{"compound": "non-crystalline In–Ga–Zn oxide with [In]:[Ga]:[Zn] = 4:2:3", "system": "In atom (bonded to 5 O; 3.98 Å from the defect) at an O vacancy (charge +2; the missing O was bonded to 2 In, 1 Ga and 1 Zn; nearest metals Zn at 2.0 Å, In at 2.2 Å, Ga at 2.3 Å, In at 2.6 Å and Zn at 3.1 Å)", "method": "r²SCAN", "remark": "such values missed their lab check, which had only other elements; a learned potential made the glass", "¹¹⁵In nuclear quadrupole coupling constant (C_Q) [MHz]": -351, "electric field gradient asymmetry parameter": 0.85}
{"compound": "gaseous CoMe", "system": "name: methylcobalt", "method": "B2GP-PLYP-D3(BJ)//ωB97X-D3(BJ)", "remark": "not checked against measurements; spin-contaminated; an electronic state is unsure", "vertical ionization energy [eV]": 7.16, "IP_ad [eV]": 7.15, "electron affinity (vertical) [eV]": 0.67}
{"compound": "the gas-phase ion-pair formation e⁻ + YH → Y⁺ + H⁻ + e⁻", "method": "B2GP-PLYP-D3(BJ)//ωB97X-D3(BJ)", "remark": "not checked against measurements; a ground state's spin is unsure", "thermodynamic threshold energy at 0 K [eV]": 8.36}
{"compound": "isolated neutral Y–Os atom pair", "system": "lowest electronic state found, relative to the separated-atom limit", "method": "scalar-relativistic Hartree-Fock", "remark": "not checked against measurements", "E_int at R = 0.35 Å [eV]": 10012.2, "E_int at R = 0.4 Å [eV]": 6887.0, "E_int at R = 0.45 Å [eV]": 4840.3, "E_int at R = 0.5 Å [eV]": 3421.5, "E_int at R = 0.6 Å [eV]": 1812.6, "E_int at R = 0.7 Å [eV]": 1041.6}
{"compound": "dissociative electron ionisation of an isolated Bi(NH₂)₃ molecule into Bi(NH₂)₂⁺, neutral NH₂ and 2 outgoing electrons", "method": "ωB97M-V//ωB97X-D3(BJ)", "remark": "not checked against measurements", "thermodynamic threshold energy at 0 K [eV]": 9.08}
{"compound": "SiF₃N(CH₃)₂ adsorbed on Ni-terminated δ-Ni₂Si(100) (axes b < a < c)", "method": "rev-vdW-DF2", "remark": "this method missed its lab check", "binding energy to the surface (negative if bound) [eV]": -1.10, "formation energy with respect to gaseous CH₄, NH₃, SiH₄, HF and H₂ [eV]": -3.67}
{"compound": "As substituting for Si at the Σ19 (331)[1-10] symmetric tilt grain boundary in diamond-cubic Si", "system": "substituting on the most open Si site, charge 0, one solute atom per 0.97 nm²", "method": "r²SCAN", "remark": "not checked against measurements; a carrier is delocalized, so it depends on the cell's size", "ΔE_seg (bulk Si substitutional reference, negative = exothermic segregation) [eV]": 0.00}
{"compound": "Si0.5Ge0.5(100)-(2×1), with one Cl on each dimer atom", "system": "etch step (*Ge)2(*GeCl)SiCl → the surface without it + SiCl2(g) (SiCl2 leaving, with its neighbour's Cl), at the Si that starts bonded to Cl at 2.04, Ge at 2.38, Ge at 2.39 and Ge at 2.46 Å, whose 2.39 Å bond breaks, whose 2.38 Å bond breaks, whose 2.46 Å bond breaks, 1.22 nm² cell", "method": "HSE06-D3(BJ)//r2SCAN+rVV10", "remark": "not checked against measurements; for the first to leave a perfect terrace; one random arrangement of the alloy", "reaction energy (to the adsorbed products, before desorption) [eV]": 3.52}
{"compound": "vacant O site near the boundary between non-crystalline Al₂O₃ and non-crystalline InGaZn₄O₇", "system": "0.2 Å into the amorphous InGaZn4O7 from interface 2, total charge +1, reaction: H in the O vacancy → the vacancy + H on a nearby anion", "method": "HSE06", "remark": "one path at one site in one model; may include a change elsewhere in the stack; not checked against measurements", "forward activation energy [eV]": 1.58}
{"compound": "the aqueous cleavage of the Si-O bond of Si(OSiH3)(OH)2-OSiH3 (a cluster model of SiO2) by F⁻", "system": "3 further explicit waters, etchant at 1 mol/L, associative path", "method": "ωB97M-V/SMD//B3LYP-D4", "remark": "this method missed its lab check", "free energy of activation ΔG_act (25 °C, max. rise from reactants or any prior minimum) [kJ mol⁻¹]": 66.3, "base-10 logarithm of the per-bond Eyring rate in s⁻¹ at 25 °C and an etchant concentration of 1 mol L⁻¹": 1.2, "per-bond log_10(k_TST/L mol⁻¹ s⁻¹) at 25 °C in the dilute limit": 1.2}
{"compound": "ruthenium interstitial in amorphous Si₄O₅N₂", "system": "charge state 0, averaged over the lowest-energy site in each cell", "method": "r2SCAN+rVV10 on r2SCAN geometries", "remark": "not checked against measurements; a learned potential made the glass", "formation energy with μ_Ru = E(bulk Ru) [eV]": 2.92, "solution energy relative to an isolated Ru atom [eV]": -3.75}
{"compound": "monoclinic (P21/c) Hf0.5Zr0.5O2 with Sr on 9.38% of the cation sites and compensating vacancies on 4.69% of the O sites", "system": "stress-free, one quasi-random Zr15Hf14Sr3O61 cell", "method": "r2SCAN+rVV10", "remark": "not checked against measurements", "smallest pseudocubic lattice constant [angstrom]": 5.155, "middle pseudocubic lattice parameter [angstrom]": 5.209, "pseudocubic long-axis length [angstrom]": 5.304}
{"compound": "anatase (titanium dioxide)", "system": "Bi_Ti, global-minimum configuration found for each charge state", "method": "HSE06", "remark": "not checked against measurements", "charge-state transition level (+/-) referenced to the VBM [eV]": 2.69, "∂(ε(+1/-1) − E_VBM)/∂P [meV/GPa]": 27, "pressure derivative of the (+1/-1) level depth below the conduction-band minimum [meV/GPa]": -28}
{"compound": "hexagonal gallium nitride", "system": "F_N–Hᵢ, charge +1, atom: N with 4 Ga at 1.91 to 1.97 Å, 3.3 Å from the defect", "method": "HSE06 ΔSCF on r2SCAN geometries", "remark": "such values missed their lab check", "change in nitrogen 1s binding energy from its perfect-crystal value [eV]": 0.66}
{"compound": "gaseous InCl2(StBu)", "system": "name: (tert-butanethiolato)dichloroindium", "method": "ωB97M-V//ωB97X-D3(BJ)", "cation relaxation energy (E_relaxed − E_neutral geometry) [eV]": -0.46, "ΔE_relax (anion, neutral geometry → anion geometry) [eV]": -1.38}
{"compound": "clean Pt(111)", "system": "reaction MoCl5 → MoCl4* + Cl* at a full inhibitor layer of trimethoxy(propyl)silane (bound by Si(nPr)(OMe)3 → SiC6H15O3* + ½ H2; 1.8 per nm²), less one molecule per cell,, 1.67 nm² supercell, gas pressure 10 Pa", "method": "transition-state theory on optB88-vdW//r2SCAN+rVV10", "remark": "not checked against measurements; its electronic state is in doubt; the product can fall back, so it assumes a further step that takes 1 s; with estimated vibrations", "log10 of the net rate per site in s⁻¹ at 250 °C, ignoring competing reactions": 0.5, "log10 of the net rate per site in s⁻¹ at 400 °C, ignoring competing reactions": 0.6, "log10 of the net rate per site in s⁻¹ at 550 °C, ignoring competing reactions": 0.6}
{"compound": "polycrystalline CsCl-type NiAl interconnect line with a 1 nm nonconducting liner", "system": "trench twice as deep as wide, 295 K, diffuse walls, no grain boundaries", "method": "PBEsol + a Boltzmann-Landauer line model", "remark": "not checked against measurements; some of the line model's inputs missed their lab checks", "interconnect line resistance per unit length, trench width 12 nm [Ω/μm]": 485}
{"compound": "alpha-quartz silica", "system": "N_O–Hᵢ, charge +1, spin 1/2, about C1 symmetry, nucleus: Si with 3 O at 1.58 to 1.59 Å and 1 N at 1.80 Å, 1.8 Å from the atom with the most spin, mean of 2 alike", "method": "PBEsol on HSE06 geometries", "remark": "the isotropic part lacks core polarization", "Si-29 contact hyperfine constant [MHz]": 25.9, "b(²⁹Si) (A∥ = a + 2b) [MHz]": 0.22}
{"compound": "Cl⁺ fragment ion production via e⁻ + MoH₂Cl₃ → MoH₂Cl₂ + Cl⁺ + 2e⁻ in the gas phase", "method": "ωB97M-V//ωB97X-D3(BJ)", "remark": "not checked against measurements", "thermodynamic threshold energy at 0 K [eV]": 16.20}
{"compound": "4H-silicon carbide", "space_group": "P6₃mc", "system": "V_C–V_Si, 4H polytype, charge -1, spin 1/2, on the quasi-cubic site of C and the quasi-cubic site of Si, about Cs symmetry, nucleus: Si with 4 C at 1.78 to 1.91 Å, 3.69 Å from the atom with the most spin, mean of 2 alike", "method": "DD-PBE0 on HSE06 geometries", "N↑ − N↓ in the atom's Voronoi cell [electrons]": -0.001}
{"compound": "oxidation of SiF₃–SnH₃ (SiGeSn model cluster) at the Si–Sn bond by CH3COOOH(aq)", "system": "reactants plus 3 explicit H2O, etchant conc. 1 M, multistep oxidative route", "method": "ωB97M-V/C-PCM//B3LYP-D4", "remark": "this method missed its lab check", "free energy of activation ΔG_act (25 °C, max. rise from reactants or any prior minimum) [kJ mol⁻¹]": 56.7, "base-10 logarithm of the per-bond Eyring rate in s⁻¹ at 25 °C and an etchant concentration of 1 mol L⁻¹": 2.9}
{"compound": "SiF₃I/NiSi₂(111) (Si-terminated)", "method": "detailed balance with unit sticking on r2SCAN+rVV10//rev-vdW-DF2", "remark": "the same calculation in rev-vdW-DF2 missed its lab check on binding energies", "log10 of the desorption rate constant in s⁻¹ at 200 °C": 12.9, "log10 of the desorption rate constant in s⁻¹ at 300 °C": 13.4, "log10 of the desorption rate constant in s⁻¹ at 400 °C": 13.7}
{"compound": "gas-phase dissociative ionization e⁻ + Ni(CO)3(SMe2) → Ni(CO)2(SMe2)⁺ + CO + 2 e⁻", "method": "PBE0-D3(BJ)//ωB97X-D3(BJ)", "remark": "not checked against measurements; the double hybrid and the other functionals disagree", "thermodynamic threshold energy at 0 K [eV]": 7.86}
{"compound": "NF3 adsorbed on bare amorphous InGaZnO4", "system": "coverage 0.86 per nm², intact", "method": "ωB97M-V//r2SCAN+rVV10", "remark": "not checked against measurements; one small patch, and a learned potential made the glass; at best metastable, as a reacted form is lower in r2SCAN+rVV10", "ΔE_ads (negative means binding) [eV]": -0.44}
{"compound": "cleavage of Al(CH₃)ClI* into AlClI* and CH₃* on γ-TiAl(110) terminated by Al", "method": "optB88-vdW//rev-vdW-DF2", "remark": "this method puts whole depositions too far uphill", "ΔrE for separately adsorbed species [eV]": 0.26}
{"compound": "hydroxylated alpha-phase Al₂O₃ (0001) with 15.3 × 10¹⁴ bridging OH groups per cm²", "system": "F atom (bonded to Mo; accepting an H bond from O; one of 5 alike) of intact adsorbed MoF6, surface coverage 0.73 nm⁻²", "method": "r2SCAN ΔSCF on r2SCAN+rVV10 geometries", "remark": "not checked against measurements; a bond of the surface opens", "F 1s BE shift, initial-state part (reference: F bonded to Mo in gas-phase MoF₆) [eV]": -3.07}
{"compound": "RuAl", "space_group": "Pm-3m", "system": "Ta migration by the vacancy mechanism, on Al's site, paired with a vacancy of Al", "method": "r²SCAN", "Bader charge of Ta in the lowest-energy configuration [e]": 1.42, "magnetic moment of Ta in the lowest-energy state [Bohr magnetons]": 0.0, "relaxation volume in the lowest-energy state [Å³]": 4.7, "d_min(Ta-Ru) in the lowest-energy configuration [angstrom]": 2.61, "d_min(Ta-Al) in the lowest-energy configuration [angstrom]": 2.99}
{"compound": "SiOC(CH3)(CHC(CH3)(O)) adsorbed on Ru/Si-terminated CsCl-type RuSi(110)", "method": "rev-vdW-DF2", "shortest O–Ru bond length between adsorbate and surface [angstrom]": 2.23, "shortest Si–Ru bond length between adsorbate and surface [angstrom]": 2.30, "minimum Si-Si bond length between adsorbate and surface [angstrom]": 2.60, "longest C-C bond length in the adsorbate [angstrom]": 1.50, "longest carbon-oxygen bond length in the adsorbate [angstrom]": 1.35, "internal O-Si bond length of the adsorbate [angstrom]": 1.68}
{"compound": "regular Si-Si bond near the nitrogen-incorporated SiO₂/Si(001) interface", "system": "1.1 Å from interface 2 into the Si, bonds to 1 O and 3 Si", "method": "HSE06", "remark": "one site in one model", "total spin moment in charge state 0 [Bohr magnetons]": 0.00, "shortest Si-Si distance across the vacancy in charge state 0 [angstrom]": 2.34}
{"compound": "hydroxylated MgO(111) substrate with 13.1 × 10¹⁴ bridging OH groups/cm²", "system": "Al atom (bonded to 3 C, and to O of the surface) of intact adsorbed AlMe3, surface coverage 1.09 nm⁻²", "method": "PBEsol ΔSCF on r2SCAN+rVV10 geometries", "remark": "not checked against measurements", "aluminum 2p3/2 core-electron binding energy shift (ΔCEBE) from Al bonded to 3 C in an isolated Al(CH₃)₃ molecule [eV]": -3.85}
{"compound": "KHg2-type Al₂Sr", "system": "structure optimized with r2SCAN, axes chosen so that b > c > a", "method": "LAK", "product of bulk resistivity and electron mean free path for current along a, with constant mean free path [×10⁻¹⁶ Ω m²]": 41.2, "resistivity–mean free path product for transport along b, constant-λ approximation [×10⁻¹⁶ Ω m²]": 103, "ρλ along the c axis at constant λ [×10⁻¹⁶ Ω m²]": 87.8, "ρ·λ (constant-MFP model, with ρ taken as 3/Tr σ) [×10⁻¹⁶ Ω m²]": 66.1}
{"compound": "hydroxylated monoclinic HfO₂(1̄11) surface (2.3 terminal OH/nm², 2.3 bridging OH/nm²)", "system": "C atom (in C12H14Hf; bonded to 3 C and Hf; C-C 1.41 to 1.49 Å, C-Hf 2.61 Å) of the adsorbed product of the step O-H* + O-Hf(MeCp)2(OMe)* → (O)2Hf(MeCp)2* + MeOH (earlier: Hf(MeCp)2Me(OMe) binds at O-H and loses Me as CH4), surface coverage 0.76 nm⁻²", "method": "HSE06 ΔSCF on r2SCAN+rVV10 geometries", "remark": "not checked against measurements; the product may have lower forms", "core-level C 1s binding-energy shift (relative to C bonded to 3 C and Hf in gaseous Hf(MeCp)2Me(OMe)) [eV]": 0.16}